{"formula": "monoclinic Lu3LaS6", "sg": "P2_1/m", "xc": "r2SCAN meta-GGA", "E_f [eV atom⁻¹]": -2.4}
{"formula": "orthorhombic LuPrSe3", "sg": "Cmcm", "xc": "r2SCAN meta-GGA", "E_f [eV atom⁻¹]": -2.2}
{"formula": "orthorhombic Ga2Sr2S5", "sg": "Pbca", "xc": "r2SCAN+rVV10", "E_f [eV atom⁻¹]": -1.6}
{"formula": "tetragonal Mo2SmNaO8", "sg": "I-4", "xc": "HSE06 hybrid DFT", "E_f [eV atom⁻¹]": -2.4}
{"formula": "cubic Al2Mn3Ge3O12", "sg": "Ia-3d", "xc": "r2SCAN+U", "E_f [eV atom⁻¹]": -2.4}
{"formula": "Cu2ZnSiTe4", "sg": "Pmn21", "xc": "HSE06+D3", "E_f [eV atom⁻¹]": -0.2}
{"formula": "KSbP2Se6", "sg": "P21", "xc": "rev-vdW-DF2", "E_f [eV atom⁻¹]": -0.4}
{"formula": "orthorhombic Pd2B", "sg": "Pnnm", "xc": "r2SCAN meta-GGA", "E_f [eV atom⁻¹]": -0.3}
{"formula": "orthorhombic Ir2Mg2Ge", "sg": "Immm", "xc": "r2SCAN meta-GGA", "E_f [eV atom⁻¹]": -0.5}
{"formula": "orthorhombic FeSrSbO5", "sg": "Pbam", "xc": "r2SCAN+U", "E_f [eV atom⁻¹]": -2.1}
{"formula": "Au4Pb3", "sg": "Cmcm", "xc": "r2SCAN meta-GGA", "E_f [eV atom⁻¹]": -0.1}
{"formula": "monoclinic Zn3Se2S", "sg": "Cc", "xc": "r2SCAN+rVV10", "E_f [eV atom⁻¹]": -0.9}